Calculated properties

r2SCAN meta-GGA run on ordered In0.4Ga0.6P0.6As0.4 (R3m, no. 160), biaxially strained by +1.5% in the (11-20) plane, cell otherwise fixed finished: lowest optical-branch frequency at the BZ center (negative for an imaginary mode) = 40.59 cm⁻¹